Calculated properties

LAK on r²SCAN geometries run on a-InZnO (In:Zn = 1:2), O atom (bonded to 2 In and 2 Zn; 2.48 Å from the defect) at an O vacancy holding one H (charge -1; as H on metal; the missing O was bonded to 1 In and 3 Zn; nearest metals Zn at 1.9 Å, Zn at 2.1 Å, In at 2.3 Å, Zn at 2.4 Å and Zn at 2.8 Å) (remark: such values missed their lab check; a learned potential made the glass; it may ionize in a larger cell; metals trap two of the electrons, and in HSE06 such forms are almost never as stable as charge +1; the sign means little, as η is near 1) finished: ¹⁷O quadrupole coupling constant (C_Q) = -1.85 MHz
r²SCAN+rVV10 run on Si adatom on Os(0001) (remark: not checked against measurements) finished: adsorption energy relative to the free atom (negative = bound) = -5.935 eV
HISS run on an O vacancy with added 2 H near the interface of orthorhombic HfO2(100) on amorphous SiO2, 0.3 Å into the orthorhombic HfO2 from interface 1 (remark: one site in one model; a metastable level in HSE06; the passivant doesn't stay bonded at the defect; includes a wider rearrangement of the stack; its depth differs with its charge; the same calculation in HSE06 missed its lab check) finished: E(+4/+3) − Ev, orthorhombic HfO2 = 4.87 eV, E(+3/+2) − Ev, orthorhombic HfO2 = 2.22 eV
PBEsol on r²SCAN geometries run on NbAl3 (I4/mmm), Ta migration by the vacancy mechanism, on Al's site, paired with a vacancy of Al (remark: not checked against measurements) finished: Eb(solute–vacancy), with Eb > 0 for attraction = 0.41 eV
r2SCAN run on B4 zinc oxide, Pt substituting for Zn, μ_tot(q = 0) = 0 μB, μ_tot(q = -1) = 1 μB, q = 0 in a metastable atomic configuration (remark: one charge would lose its carrier to a band; from an extrapolated curve; such barriers missed their lab check, and real ones can be far lower) finished: Marcus-theory energy barrier to electron capture, initial charge 0 = 0.17 eV, hole capture barrier from Marcus theory (initial charge state -1) = 0.13 eV
ωB97M-V with measured sublimation enthalpies and rev-vdW-DF2's formation energy of the solid run on reaction 5 TiCpCl3(g) + 27/2 Si2Cl6(g) + 5/2 H2(g) → Ti5Si3(s) + 24 SiCl4(g) + 5 CpH(g) (remark: this method missed its lab check) finished: ΔH_298K for the reaction = -0.79 eV
transition-state theory on PBEsol run on W adatom on Rh(110) (remark: the same calculation in r2SCAN+rVV10 missed its lab check on barriers; the adatom is metastable, as it's lower once it enters or rearranges the surface) finished: rate constant kex(25 °C) per path for exchange with a surface atom = 43000 s⁻¹, rate constant kex(100 °C) per path for exchange with a surface atom = 1.5e+06 s⁻¹, rate constant kex(250 °C) per path for exchange with a surface atom = 8.4e+07 s⁻¹, rate constant kex(400 °C) per path for exchange with a surface atom = 7.9e+08 s⁻¹
r²SCAN+rVV10 run on CH4 on GaN(10-10) (F on every top Ga, H on every top N, one each), molecular adsorbate, areal density 1.01 nm⁻² (remark: not checked against measurements) finished: adsorption energy (negative if bound) = -0.24 eV
r²SCAN on r²SCAN+rVV10 geometries run on Si28B24N54C8H10 model of amorphous SiBCN with 8 at.% hydrogen, reaction B-C + CH3OH → B-OCH3 + H-C of one molecule with one B-C bond, for one typical 1.6 Å bond joining the target B (neighbors: 2 N, 1 C) to the leaving C (neighbors: 2 B, 2 Si, angles to this bond 92°, 118° and 121°) (remark: the same calculation in r2SCAN+rVV10 missed its lab check on reaction energies; the glass is a bond-switching model; this glass's gap and easiest reactions may be those of defects) finished: reaction energy relative to the gas-phase molecule and the pristine glass (negative = exothermic) = 1.78 eV
r²SCAN ΔSCF on r²SCAN+rVV10 geometries run on hydroxylated bixbyite In2O3(111), with 3.4 bridging OH per nm², surface In atom (bonded to 5 O, and to N of the adsorbate; 1.3 Å below the adsorbate-free surface's top heavy atom) beside the adsorbed product of the step O-H* + SiH2(NEt2)2 → O-SiH2(NEt2)* + HNEt2, coverage 0.56 per nm² (remark: its lab check passed, but had no case like this; its calibration, in a metal, may not carry over; the product may have lower forms) finished: EB(In 3d5/2) (adsorbate-free surface E_vac = 0, calibrated to one experimental line) = 448.45 eV
r²SCAN ΔSCF on HSE06 geometries run on a-Al2O3 on a-InGa3Zn2O8, Al atom (bonded to 5 O at 1.80 to 1.90 Å; bonded to the added O; 2.7 Å into the amorphous Al2O3 from the interface) at interstitial O (charge -2; 2.8 Å into the amorphous Al2O3 from the interface) in a stack (remark: atoms' shifts narrowly missed their lab check; one small model of the interface; includes a wider rearrangement of the stack; the frozen core made Al's shifts 12% off in test molecules) finished: Al 2p chemical shift relative to the same atom in the absence of the defect = -1.50 eV
transition-state theory with Eckart tunneling on CCSD(T)//ωB97X-D3(BJ) run on gas-phase formation of Nb(CH3)2Cl2I and CH4 from Nb(CH3)3Cl2 and HI by protonolysis (remark: the same calculation in ωB97M-V missed its lab check on rates; its basis overbinds saddles with such heavy atoms, so the barrier is probably too low) finished: base-10 logarithm of the limiting high-pressure rate constant k∞ in cm³ molecule⁻¹ s⁻¹ at 100 °C = -18.3, base-10 logarithm of the limiting high-pressure rate constant k∞ in cm³ molecule⁻¹ s⁻¹ at 200 °C = -17.3, base-10 logarithm of the limiting high-pressure rate constant k∞ in cm³ molecule⁻¹ s⁻¹ at 300 °C = -16.6, base-10 logarithm of the limiting high-pressure rate constant k∞ in cm³ molecule⁻¹ s⁻¹ at 400 °C = -16.1
HSE06 on r²SCAN geometries run on a-In–Ga–Zn–O with cation ratio In:Ga:Zn = 1:2:1, O atom (bonded to 3 Ga; 2.97 Å from the defect) at interstitial H (charge +1; as a hydroxyl; nearest metals Zn at 2.2 Å, Zn at 2.6 Å, Ga at 2.7 Å, Ga at 2.8 Å and In at 2.9 Å) (remark: such values missed their lab check; a learned potential made the glass; the sign means little, as η is near 1) finished: ¹⁷O quadrupole coupling constant (C_Q) = 5.61 MHz
r2SCAN run on Ta4N3 (I4/mmm), H trapped at a vacancy of N, the lowest of the inequivalent N sites, H next to 6 Ta (remark: rough, from a coarse k-mesh) finished: V_rel = -2.0 Å^3
LDA + Kubo-Greenwood on PBEsol geometries run on Al (aluminum) (Fm-3m), randomly distributed As_Al substitutional defects, mean over directions with stationary atoms, 2.9 defects for every 100 sites of the host lattice finished: residual (zero-temperature) resistivity = 4.5 micro-ohm cm, residual resistivity per unit defect concentration = 1.6 μΩ cm per % of sites
HSE06 run on Nb substituting for Hf in a stack of monoclinic HfO2(010) sandwiched between Mo(110) electrodes with 5.6 extra O atoms/nm², interface #2, 10.5 Å from the electrode's outermost atomic layer, in the monoclinic phase of HfO2, CN = 7 (O), 9.4×10¹³/cm² (remark: one site in one model) finished: charge state q(EF = EF,electrode) = 0.00 e, electrons donated by the defect to the electrode (Bader) = 0.00, nearest-neighbor distance of the Nb atom, to O = 2.000 Å, Bader charge of the Nb atom = 2.56 e